DFT-r2SCAN run on P replacing Cu at the Σ5 [001](210) symmetrical tilt boundary of fcc Cu, 0.14 nm² of boundary per P atom, tensile test along the boundary normal at T = 0 K, in-plane lattice constants held fixed, 30-site bicrystal, shortest in-plane dimension 3.6 Å, boundary separation 12 Å, zero strain at the length of the solute-free bicrystal finished: length of the most elongated Cu–Cu bond at 0% strain = 2.76 angstrom, maximum void radius (center to nearest nucleus) at 0% strain = 1.8 angstrom